Ge vacancy near the SiO₂/Si₀.₅Ge₀.₅(001) interface (Si₀.₅Ge₀.₅ strained to Si), 3.3 Å into Si₀.₅Ge₀.₅ from interface no. 2, site having 2 Ge and 2 Si atoms as bonding partners / HISS (remark: one site in one model; a nearby site is lower; a lower state of another sort isn't counted; not converged with the cell's size; the same calculation in HSE06 missed its lab check) / transition level above valence band of Si0.5Ge0.5 (0/-1) 0.22 eV
interstitial O near the interface of SiO2 on Si(110), 1.7 Å into the Si from interface 1, bonded to 2 Si at charge 0, bonded to 2 Si at charge -2 / TASK (remark: one site in one model; one charge is only metastable; its rebonding leaves an atom further out short of a bond; the defect moves or rebonds away from this site; its depth differs with its charge; the same calculation in HSE06 missed its lab check) / transition level above valence band of Si (0/-1) 3.92 eV / transition level above valence band of Si (0/-2) 2.37 eV
amorphous GaZnO_x (Ga/Zn = 2/1), O atom (neighbours Ga at 1.89 Å (which has 4 O), Zn at 1.91 Å (3 O), Ga at 2.03 Å (3 O); 2.69 Å from the defect) at an O vacancy (charge 0; the missing O was bonded to 2 Ga and 1 Zn; nearest metals Ga at 1.5 Å, Ga at 1.7 Å, Zn at 2.6 Å, Zn at 3.2 Å and Ga at 3.6 Å) / LAK on r2SCAN geometries (remark: such values missed their lab check; a learned potential made the glass) / quadrupole coupling C_Q of ¹⁷O 6.44 MHz / field-gradient asymmetry η 0.80
amorphous In-Ga oxide (In:Ga = 2:1), In atom (bonded to 6 O; 3.14 Å from the defect) at interstitial H (charge +1; as a hydroxyl; nearest metals Ga at 2.5 Å, In at 2.7 Å, In at 2.8 Å, Ga at 3.1 Å and In at 3.1 Å) / r2SCAN meta-GGA (remark: such values missed their lab check, which had only other elements; a learned potential made the glass; includes a lasting rearrangement of the glass) / quadrupole coupling C_Q of ¹¹⁵In 316 MHz / field-gradient asymmetry η 0.15
zincite (zinc oxide), Ag-Al pair (Ag_{Zn}–Al_{Zn}), charge 0, C1 symmetry, atom: the defect's Al, with 4 O as neighbours / r2SCAN meta-GGA / single-atom (Einstein) wavenumber (stiffest axis, with all other atoms held) 544 cm-1 / single-atom (Einstein) wavenumber (middle axis, with all other atoms held) 494 cm-1 / single-atom (Einstein) wavenumber (softest axis, with all other atoms held) 487 cm-1
sapphire (alumina), Mg-Cu pair (Mg_{Al}–Cuᵢ), charge -1, spin 1/2, about C3 symmetry, nucleus: O with 4 Al at 1.85 to 1.98 Å, 3.39 Å from the atom with the most spin, mean of 3 alike / HSE06 hybrid DFT (remark: this charge is never the stable one) / isotropic ¹⁷O hyperfine coupling a -6.29 MHz / axial ¹⁷O hyperfine coupling b (A∥ = a + 2b) -0.46 MHz / quadrupole coupling eQVzz/h of ¹⁷O 2.61 MHz / field-gradient asymmetry η 0.40 / net spin on the atom (in its Voronoi cell) 0.004 electrons / net s spin on the atom (in its PAW sphere) 0.001 electrons
clean (110)-oriented AlAs surface, reaction H2S(g) → SH* + H* (dissociative adsorption; SH goes to the Al atom and H to the As atom) at two bonded surface atoms (bare Al and bare As), 1.36 nm² supercell / r2SCAN+rVV10 (remark: its k-points omit Γ, so the gap may be too wide) / highest occupied level of the slab (before the step, relative to vacuum) -5.81 eV / lowest unoccupied level of the slab (before the step, relative to vacuum) -3.96 eV
Ge(110) surface with each topmost Ge atom bonded to one H atom, etch step (*Ge)(*GeH)2Ge• + BCl3(g) → (*Ge)(*GeH)2GeCl + BCl2(g) (the dangling bond taking Cl from BCl3), 1.36 nm² surface cell / HSE06-D3(BJ)//r2SCAN+rVV10 (remark: its k-points omit Γ, so the gap may be too wide) / lowest unoccupied level of the slab (after the step, with any gaseous product gone, relative to vacuum) -2.91 eV
β-Si₃N₄(0001) functionalized with 6.0 NH₂ and 6.0 NH per square nanometer, reaction N-Zr(NH2)(NMe2)2* + NH3 → N-Zr(NH2)2(NMe2)* + HNMe2 (co-reactant's ligand exchange; following N-H* + Zr(NMe2)4 → N-Zr(NMe2)3* + HNMe2 and then N-Zr(NMe2)3* + NH3 → N-Zr(NH2)(NMe2)2* + HNMe2; the grafted Zr is bonded to one NH and one NH2 of the surface), 1.50 nm² supercell / r2SCAN+rVV10 (remark: not checked against measurements) / reaction energy (from the separated reactants to the separated products) 0.42 eV / reaction energy (from the separated reactants to the separated products, at the best site found) 0.22 eV / reaction energy (from the separated reactants to the adsorbed products, before desorption) -0.48 eV / desorption energy of the gaseous product 0.90 eV
hexagonal La₂O₃(0001) hydroxylated to 10.0 OH groups per nm², band of the O-H stretch of weakly hydrogen-bonded OH bonded to three La (the higher in wavenumber of 2 such; one mode per cell), cell area 1.2 nm² / rev-vdW-DF2 (remark: one of several forms of this termination) / mean length of the stretching bonds 0.973 Å
short-circuited Pt/o-Hf₀.₅Zr₀.₅O₂/Pt heterostructure (polar Pca2_1 phase, all layers (111)-oriented), 6 cation planes thick, ordered alloy, fcc Pt strained to fit the film, abrupt single-domain model, polarization counted from cubic fluorite, with 1/2 N added for each outermost cation at its top interface, polarized away from the top interface / PBEsol on r2SCAN+rVV10 geometries (remark: not checked against measurements; an electrode reconstructed; an electrode reconstructed in the reference capacitor) / shift of the top interface's electron barrier from the stoichiometric interface's 0.42 eV
lone Co adatom on the Pt-alloyed Cu(100) surface, with Pt in 25% of top-layer sites / transition-state theory on r2SCAN+rVV10 (remark: not checked against measurements; the added element's arrangement is assumed) / rate per path of hopping in the easiest direction (25 °C) 34 s⁻¹ / rate per path of hopping in the easiest direction (100 °C) 5600 s⁻¹ / rate per path of hopping in the easiest direction (250 °C) 1.9e+06 s⁻¹ / rate per path of hopping in the easiest direction (400 °C) 4.8e+07 s⁻¹
amorphous InZnO_x (In/Zn = 1/5), Zn atom (bonded to 5 O at 2.02 to 2.27 Å), no defects, quench #5 / r2SCAN with semicore states (remark: such values missed their lab check; a learned potential made the glass) / quadrupole coupling C_Q of ⁶⁷Zn -14.9 MHz
Si(001)–Si₂N₂O interface, N atom (bonded to 4 Si at 1.79 to 1.93 Å; 4.4 Å from the defect's centre; 0.6 Å into the amorphous Si2N2O from the interface) at an N vacancy (charge +1; 3.2 Å into the amorphous Si2N2O from the interface) in a stack / HSE06 ΔSCF (remark: atoms' shifts narrowly missed their lab check; one small model of the interface) / core-level N 1s binding-energy shift (relative to the same atom without the defect) 1.78 eV
perovskite-type KNbO₃, (110)-oriented thin film at -2% epitaxial biaxial strain, Amm2 phase, a ≤ b in pseudocubic setting, monodomain, 0 K, strain fixed / DFT (PBEsol) (remark: the same calculation in r2SCAN+rVV10 missed its lab check; the cell is polar, so this may be a frozen ferroelectric's response) / mean static permittivity 79.7 / static permittivity normal to the film 28.7 / static permittivity along a 32.2 / static permittivity along b 32.2 / static permittivity along c 175
interstitial Si near the interface of Si4O5N2 on Si(001), 1.2 Å into the Si from interface 1, bonded to 1 N + 1 O + 1 Si at charge +2, bonded to 1 N + 3 Si at charge 0 / TASK (remark: one site in one model; the same calculation in HSE06 missed its lab check) / effective correlation energy U (charge +1) 0.15 eV
non-polar orthorhombic (Pbcn) Hf0.75Zr0.25O2 with Al on 6.25% of the cation sites and compensating vacancies on 1.56% of the O sites, stress-free, one quasi-random Hf23Zr7Al2O63 cell / HSE06 on r2SCAN+rVV10 geometries (remark: not checked against measurements) / computed band gap (counting any defect levels) 5.46 eV
3C-silicon carbide [F4̄3m, cubic], Ta interstitial, in the most stable geometry along its diffusion pathway / HSE06 hybrid DFT (remark: not checked against measurements) / relaxation volume (charge +4, Fermi level at the valence band top) 16.9 Å³ / relaxation volume (charge +4, Fermi level at the conduction band bottom) 15.3 Å³
COOH adsorbed on Ir(211) with a precoverage of 1.8 CH₂CHCH₂ nm⁻², surface cell area 1.09 nm² / r2SCAN+rVV10//rev-vdW-DF2 (remark: the same calculation in rev-vdW-DF2 missed its lab check on clean surfaces) / formation energy (against H2O(g), CH4(g) and H2(g)) 0.79 eV / change in adsorption energy from the clean surface (positive if weaker) 0.14 eV
gas-phase dissociative electron attachment e⁻ + SbCl3(py) → SbCl2(py)⁻ (as loosely held pieces) + Cl, py: pyridine / B2GP-PLYP-D3(BJ)//ωB97X-D3(BJ) (remark: not checked against measurements) / thermochemical threshold energy at 0 K 1.64 eV
monoclinic hafnium oxide, La-Sc pair (La_{Hf}–Sc_{Hf}), charge -1, spin 1/2, about C1 symmetry, nucleus: O with 1 O at 2.11 Å, 3 Hf at 2.16 to 2.18 Å and 1 Sc at 2.63 Å, 2.11 Å from the atom with the most spin / HSE06 hybrid DFT (remark: this charge is never the stable one) / isotropic ¹⁷O hyperfine coupling a -79.6 MHz / axial ¹⁷O hyperfine coupling b (A∥ = a + 2b) -75.0 MHz / quadrupole coupling eQVzz/h of ¹⁷O -6.80 MHz / field-gradient asymmetry η 0.16 / net spin on the atom (in its Voronoi cell) 0.458 electrons / net s spin on the atom (in its PAW sphere) 0.013 electrons
Mo diffusion along the Σ7 (21-30)[0001] symmetric tilt grain boundary in hcp Ru / DFT (PBEsol) (remark: the same calculation in r2SCAN missed its lab check; may depend on the cell's width) / migration barrier of the Mo interstitial or interstitialcy (along [0001]) 1.30 eV / migration barrier of the Mo interstitial or interstitialcy (along [4-510]) 3.96 eV
gaseous ZrHF3, name: trifluorohydridozirconium / G0W0@ωB97X-D3(BJ)//ωB97X-D3(BJ) (remark: not checked against measurements) / binding energy of occupied level 1 (counted from the highest, with levels of like energy grouped) 11.7 eV / binding energy of occupied level 2 (counted from the highest, with levels of like energy grouped) 15.3 eV / binding energy of occupied level 3 (counted from the highest, with levels of like energy grouped) 15.9 eV / binding energy of occupied level 4 (counted from the highest, with levels of like energy grouped) 16.4 eV / binding energy of occupied level 5 (counted from the highest, with levels of like energy grouped) 35.5 eV / binding energy of occupied level 6 (counted from the highest, with levels of like energy grouped) 36.3 eV
amorphous InZnO_x (In/Zn = 1/3), O atom (bonded to 2 In and 2 Zn; 1.93 Å from the defect) at interstitial H (charge -1; as a hydroxyl; nearest metals Zn at 2.5 Å, Zn at 2.6 Å, Zn at 2.7 Å, Zn at 2.7 Å and Zn at 2.8 Å) / r2SCAN meta-GGA (remark: not checked against measurements; a learned potential made the glass; it may ionize in a larger cell; metals trap two of the electrons, and in HSE06 such forms are almost never as stable as charge +1; includes a lasting rearrangement of the glass; without the cell's charged background, about 0.2 eV higher per unit of positive charge; with the core hole its sign may differ) / initial-state O 1s binding-energy shift (relative to its element's mean in the defect-free film) 0.08 eV / initial-state O 1s binding-energy shift (relative to the same atom without the defect) 0.24 eV